Computed values

InGaZnO₄ (amorphous, low density, 5.24 g/cm³), O atom (bonded to 1 In and 3 Zn; 2.96 Å from the defect) at an O vacancy holding one H (charge +1; as H on metal; the missing O was bonded to 1 Ga and 2 Zn; nearest metals Ga at 1.9 Å, Zn at 2.1 Å, Zn at 2.2 Å, Zn at 3.0 Å and Ga at 3.0 Å) / DFT-r2SCAN (remark: not checked against measurements; a learned potential made the glass; includes a lasting rearrangement of the glass; without the cell's charged background, about 0.2 eV higher per unit of positive charge; with the core hole its sign may differ) / initial-state oxygen 1s core-electron binding energy minus its mean value in the film without defects -0.01 eV / change in the atom's initial-state O 1s binding energy on introducing the defect 0.07 eV
amorphous In-Ga-Zn oxide (In:Ga:Zn = 1:1:2), O atom (bonded to 2 In and 1 Zn; to 2 In and 2 Zn without the defect; 1.64 Å from the defect) at interstitial H (charge -1; as a hydroxyl; nearest metals In at 2.5 Å, In at 2.6 Å, Zn at 2.6 Å, Zn at 2.8 Å and In at 2.9 Å) / DFT-r2SCAN (remark: not checked against measurements; a learned potential made the glass; metals trap two of the electrons, and in HSE06 such forms are almost never as stable as charge +1; without the cell's charged background, about 0.2 eV higher per unit of positive charge; with the core hole its sign may differ) / initial-state oxygen 1s core-electron binding energy minus its mean value in the film without defects -0.49 eV / change in the atom's initial-state O 1s binding energy on introducing the defect -0.18 eV
am-In₂O₃, O atom (bonded to 3 In; 2.67 Å from the defect) at interstitial H (charge -1; as H on metal; nearest metals In at 1.8 Å, In at 2.2 Å, In at 2.8 Å, In at 3.4 Å and In at 3.5 Å) / DFT-r2SCAN (remark: not checked against measurements; a learned potential made the glass; usually not the lowest form at this charge; without the cell's charged background, about 0.2 eV higher per unit of positive charge; with the core hole its sign may differ) / initial-state oxygen 1s core-electron binding energy minus its mean value in the film without defects -0.23 eV / change in the atom's initial-state O 1s binding energy on introducing the defect -0.12 eV
amorphous In-Ga-Zn oxide (In:Ga:Zn = 5:1:6), O atom (bonded to 2 In and 1 Zn; 1.56 Å from the defect) at an O vacancy holding two H (charge +2; as one H on metal and a hydroxyl; the missing O was bonded to 1 In, 1 Ga and 1 Zn; nearest metals Zn at 1.7 Å, Ga at 2.0 Å, In at 2.8 Å, Zn at 3.3 Å and Zn at 3.3 Å) / DFT-r2SCAN (remark: not checked against measurements; a learned potential made the glass; without the cell's charged background, about 0.2 eV higher per unit of positive charge; with the core hole its sign may differ) / initial-state oxygen 1s core-electron binding energy minus its mean value in the film without defects 0.19 eV / change in the atom's initial-state O 1s binding energy on introducing the defect 0.73 eV
amorphous ternary oxide containing gallium and zinc in a mole ratio of 5 to 1, O atom (bonded to 1 Ga and 2 Zn; to 1 Ga and 3 Zn without the defect; 1.61 Å from the defect) at interstitial H (charge +1; as a hydroxyl; nearest metals Zn at 2.4 Å, Ga at 2.6 Å, Ga at 2.6 Å, Zn at 2.8 Å and Zn at 2.8 Å) / DFT-r2SCAN (remark: not checked against measurements; a learned potential made the glass; without the cell's charged background, about 0.2 eV higher per unit of positive charge; with the core hole its sign may differ) / initial-state oxygen 1s core-electron binding energy minus its mean value in the film without defects -0.38 eV / change in the atom's initial-state O 1s binding energy on introducing the defect 0.08 eV
amorphous In-Ga-Zn-O (In:Ga:Zn = 1:4:1), O atom (bonded to 2 Ga and 1 Zn; 2.96 Å from the defect) at an O vacancy holding two H (charge +2; as one H on metal and a hydroxyl; the missing O was bonded to 1 In and 2 Ga; nearest metals Ga at 1.6 Å, Ga at 2.0 Å, In at 2.6 Å, Ga at 3.2 Å and Ga at 3.3 Å) / DFT-r2SCAN (remark: not checked against measurements; a learned potential made the glass; without the cell's charged background, about 0.2 eV higher per unit of positive charge; with the core hole its sign may differ) / initial-state oxygen 1s core-electron binding energy minus its mean value in the film without defects 0.10 eV / change in the atom's initial-state O 1s binding energy on introducing the defect -0.14 eV
amorphous ternary oxide containing indium and zinc in a mole ratio of 1 to 1, O atom (bonded to 1 In and 3 Zn; 3.41 Å from the defect) at an O vacancy (charge +2; the missing O was bonded to 2 In and 2 Zn; nearest metals Zn at 2.3 Å, In at 2.5 Å, In at 2.7 Å, Zn at 3.1 Å and Zn at 3.2 Å) / DFT-r2SCAN (remark: not checked against measurements; a learned potential made the glass; without the cell's charged background, about 0.2 eV higher per unit of positive charge; with the core hole its sign may differ) / initial-state oxygen 1s core-electron binding energy minus its mean value in the film without defects 0.08 eV / change in the atom's initial-state O 1s binding energy on introducing the defect -0.18 eV
amorphous ternary oxide containing indium and zinc in a mole ratio of 1 to 3, O atom (bonded to 1 In and 3 Zn; 2.76 Å from the defect) at interstitial H (charge -1; as H on metal; nearest metals Zn at 1.6 Å, Zn at 1.8 Å, In at 2.2 Å, Zn at 2.6 Å and Zn at 3.4 Å) / DFT-r2SCAN (remark: not checked against measurements; a learned potential made the glass; usually not the lowest form at this charge; includes a lasting rearrangement of the glass; without the cell's charged background, about 0.2 eV higher per unit of positive charge; with the core hole its sign may differ) / initial-state oxygen 1s core-electron binding energy minus its mean value in the film without defects -0.35 eV / change in the atom's initial-state O 1s binding energy on introducing the defect 0.06 eV
amorphous In-Ga-Zn-O (In:Ga:Zn = 5:1:3), O atom (neighbours Ga at 1.84 Å (which has 4 O), In at 2.09 Å (5 O), In at 2.14 Å (6 O)), defect-free, quenched sample 2 / DFT-r2SCAN (remark: not checked against measurements; a learned potential made the glass) / initial-state oxygen 1s core-electron binding energy minus its mean value in the film without defects 0.13 eV
amorphous In-Ga-Zn oxide (In:Ga:Zn = 3:2:1), O atom (bonded to 2 In and 1 Ga; 2.87 Å from the defect) at an O vacancy holding two H (charge 0; as two H on metals; the missing O was bonded to 2 In, 1 Ga and 1 Zn; nearest metals Zn at 1.9 Å, Ga at 2.1 Å, In at 2.5 Å, In at 3.1 Å and In at 3.6 Å) / DFT-r2SCAN (remark: not checked against measurements; a learned potential made the glass; with the core hole its sign may differ) / initial-state oxygen 1s core-electron binding energy minus its mean value in the film without defects -0.26 eV / change in the atom's initial-state O 1s binding energy on introducing the defect 0.09 eV
am-Ga₂O₃, O atom (bonded to 3 Ga; to 4 Ga without the defect; 2.60 Å from the defect) at an O vacancy (charge 0; the missing O was bonded to 3 Ga; nearest metals Ga at 1.7 Å, Ga at 1.9 Å, Ga at 3.1 Å, Ga at 3.2 Å and Ga at 3.7 Å) / DFT-r2SCAN (remark: not checked against measurements; a learned potential made the glass; includes a lasting rearrangement of the glass; with the core hole its sign may differ) / initial-state oxygen 1s core-electron binding energy minus its mean value in the film without defects -0.07 eV / change in the atom's initial-state O 1s binding energy on introducing the defect -0.26 eV
amorphous In-Ga-Zn-O (In:Ga:Zn = 2:1:1), O atom (bonded to 2 In, 1 Ga and 1 Zn; 3.48 Å from the defect) at an O vacancy (charge +2; the missing O was bonded to 1 In, 1 Ga and 2 Zn; nearest metals Zn at 1.9 Å, Ga at 2.0 Å, In at 2.0 Å, Zn at 2.7 Å and Zn at 3.7 Å) / DFT-r2SCAN (remark: not checked against measurements; a learned potential made the glass; includes a lasting rearrangement of the glass; without the cell's charged background, about 0.2 eV higher per unit of positive charge; with the core hole its sign may differ) / initial-state oxygen 1s core-electron binding energy minus its mean value in the film without defects 0.27 eV / change in the atom's initial-state O 1s binding energy on introducing the defect 0.30 eV
amorphous In-Ga-Zn-O (In:Ga:Zn = 1:3:6), O atom (bonded to 1 In, 2 Ga and 1 Zn; 2.83 Å from the defect) at interstitial H (charge -1; as H on metal; nearest metals Ga at 1.6 Å, Zn at 2.0 Å, Zn at 2.1 Å, Zn at 3.2 Å and Zn at 3.3 Å) / DFT-r2SCAN (remark: not checked against measurements; a learned potential made the glass; usually not the lowest form at this charge; without the cell's charged background, about 0.2 eV higher per unit of positive charge; with the core hole its sign may differ) / initial-state oxygen 1s core-electron binding energy minus its mean value in the film without defects 0.54 eV / change in the atom's initial-state O 1s binding energy on introducing the defect -0.09 eV
amorphous In-Ga-Zn-O (In:Ga:Zn = 1:2:1), O atom (bonded to 2 Ga and 1 Zn; 3.58 Å from the defect) at an O vacancy (charge +2; the missing O was bonded to 2 In and 1 Ga; nearest metals Ga at 2.0 Å, In at 2.0 Å, In at 2.9 Å, In at 3.4 Å and Ga at 3.5 Å) / DFT-r2SCAN (remark: not checked against measurements; a learned potential made the glass; includes a lasting rearrangement of the glass; without the cell's charged background, about 0.2 eV higher per unit of positive charge; with the core hole its sign may differ) / initial-state oxygen 1s core-electron binding energy minus its mean value in the film without defects 0.05 eV / change in the atom's initial-state O 1s binding energy on introducing the defect -0.14 eV
amorphous In-Ga-Zn-O (In:Ga:Zn = 4:1:1), O atom (bonded to 3 In and 1 Zn; to 2 In and 1 Zn without the defect; 3.86 Å from the defect) at an O vacancy holding one H (charge +1; as H on metal; the missing O was bonded to 3 In and 1 Zn; nearest metals Zn at 1.9 Å, In at 2.1 Å, In at 2.2 Å, In at 2.4 Å and In at 3.6 Å) / DFT-r2SCAN (remark: not checked against measurements; a learned potential made the glass; without the cell's charged background, about 0.2 eV higher per unit of positive charge; with the core hole its sign may differ) / initial-state oxygen 1s core-electron binding energy minus its mean value in the film without defects -0.20 eV / change in the atom's initial-state O 1s binding energy on introducing the defect 0.25 eV
amorphous Al₂O₃ film on amorphous Si₃N₄, model's only O atom bonded to two Si and one Al in the amorphous Al2O3 in a stack / PBEsol on HSE06 geometries (remark: atoms' shifts narrowly missed their lab check; one small model of the interface) / initial-state ΔEB(O 1s) relative to the mean EB inside amorphous Al₂O₃ 1.76 eV
amorphous ternary oxide containing indium and gallium in a mole ratio of 3 to 1, O atom (bonded to 4 In; 3.49 Å from the defect) at interstitial H (charge -1; as H on metal; nearest metals In at 1.9 Å, In at 2.0 Å, Ga at 2.8 Å, Ga at 3.2 Å and In at 3.4 Å) / DFT-r2SCAN (remark: not checked against measurements; a learned potential made the glass; usually not the lowest form at this charge; without the cell's charged background, about 0.2 eV higher per unit of positive charge; with the core hole its sign may differ) / initial-state oxygen 1s core-electron binding energy minus its mean value in the film without defects 0.14 eV / change in the atom's initial-state O 1s binding energy on introducing the defect 0.04 eV
amorphous ternary oxide containing gallium and zinc in a mole ratio of 1 to 2, O atom (bonded to 3 Ga and 1 Zn; 2.57 Å from the defect) at an O vacancy (charge 0; the missing O was bonded to 2 Ga and 1 Zn; nearest metals Ga at 1.5 Å, Ga at 1.6 Å, Zn at 2.0 Å, Zn at 2.7 Å and Zn at 3.6 Å) / DFT-r2SCAN (remark: not checked against measurements; a learned potential made the glass; with the core hole its sign may differ) / initial-state oxygen 1s core-electron binding energy minus its mean value in the film without defects 0.65 eV / change in the atom's initial-state O 1s binding energy on introducing the defect 0.01 eV
amorphous In-Ga-Zn-O (In:Ga:Zn = 3:1:2), O atom (bonded to 1 In, 1 Ga and 1 Zn; 3.35 Å from the defect) at interstitial H (charge -1; as a hydroxyl; nearest metals Ga at 2.4 Å, In at 2.6 Å, In at 2.7 Å, Zn at 3.3 Å and In at 3.6 Å) / DFT-r2SCAN (remark: not checked against measurements; a learned potential made the glass; it may ionize in a larger cell; metals trap two of the electrons, and in HSE06 such forms are almost never as stable as charge +1; without the cell's charged background, about 0.2 eV higher per unit of positive charge; with the core hole its sign may differ) / initial-state oxygen 1s core-electron binding energy minus its mean value in the film without defects -0.20 eV / change in the atom's initial-state O 1s binding energy on introducing the defect -0.02 eV
amorphous In-Ga-Zn oxide (In:Ga:Zn = 2:1:3), O atom (bonded to 1 In, 1 Ga and 2 Zn; 3.83 Å from the defect) at an O vacancy holding one H (charge -1; as H on metal; the missing O was bonded to 2 In, 1 Ga and 1 Zn; nearest metals In at 2.1 Å, Zn at 2.1 Å, Ga at 2.1 Å, In at 2.2 Å and Zn at 3.3 Å) / DFT-r2SCAN (remark: not checked against measurements; a learned potential made the glass; metals trap two of the electrons, and in HSE06 such forms are almost never as stable as charge +1; includes a lasting rearrangement of the glass; without the cell's charged background, about 0.2 eV higher per unit of positive charge; with the core hole its sign may differ) / initial-state oxygen 1s core-electron binding energy minus its mean value in the film without defects 0.07 eV / change in the atom's initial-state O 1s binding energy on introducing the defect -0.33 eV
amorphous In-Ga-Zn-O (In:Ga:Zn = 4:2:3), O atom (bonded to 3 In; 2.97 Å from the defect) at interstitial H (charge +1; as a hydroxyl; nearest metals Zn at 2.5 Å, In at 2.6 Å, In at 2.9 Å, In at 3.1 Å and Ga at 3.2 Å) / DFT-r2SCAN (remark: not checked against measurements; a learned potential made the glass; without the cell's charged background, about 0.2 eV higher per unit of positive charge; with the core hole its sign may differ) / initial-state oxygen 1s core-electron binding energy minus its mean value in the film without defects 0.25 eV / change in the atom's initial-state O 1s binding energy on introducing the defect 0.30 eV
amorphous ternary oxide containing indium and zinc in a mole ratio of 5 to 1, O atom (bonded to 4 In; 3.07 Å from the defect) at an O vacancy (charge +2; the missing O was bonded to 2 In and 1 Zn; nearest metals In at 1.9 Å, Zn at 2.0 Å, In at 2.2 Å, In at 3.0 Å and In at 3.2 Å) / DFT-r2SCAN (remark: not checked against measurements; a learned potential made the glass; the structure isn't a minimum in HSE06; without the cell's charged background, about 0.2 eV higher per unit of positive charge; with the core hole its sign may differ) / initial-state oxygen 1s core-electron binding energy minus its mean value in the film without defects 0.14 eV / change in the atom's initial-state O 1s binding energy on introducing the defect -0.09 eV
amorphous In-Ga-Zn-O (In:Ga:Zn = 2:3:1), O atom (bonded to 3 In and 1 Ga; 2.96 Å from the defect) at interstitial H (charge -1; as a hydroxyl; nearest metals Ga at 2.5 Å, In at 2.5 Å, Ga at 2.6 Å, Ga at 3.0 Å and Ga at 3.0 Å) / DFT-r2SCAN (remark: not checked against measurements; a learned potential made the glass; it may ionize in a larger cell; metals trap two of the electrons, and in HSE06 such forms are almost never as stable as charge +1; without the cell's charged background, about 0.2 eV higher per unit of positive charge; with the core hole its sign may differ) / initial-state oxygen 1s core-electron binding energy minus its mean value in the film without defects 0.29 eV / change in the atom's initial-state O 1s binding energy on introducing the defect -0.02 eV
amorphous ternary oxide containing indium and gallium in a mole ratio of 1 to 1, O atom (bonded to 1 In and 2 Ga; 3.88 Å from the defect) at interstitial H (charge +1; as a hydroxyl; nearest metals Ga at 2.4 Å, In at 2.7 Å, Ga at 3.0 Å, Ga at 3.0 Å and In at 3.1 Å) / DFT-r2SCAN (remark: not checked against measurements; a learned potential made the glass; without the cell's charged background, about 0.2 eV higher per unit of positive charge; with the core hole its sign may differ) / initial-state oxygen 1s core-electron binding energy minus its mean value in the film without defects 0.21 eV / change in the atom's initial-state O 1s binding energy on introducing the defect 0.41 eV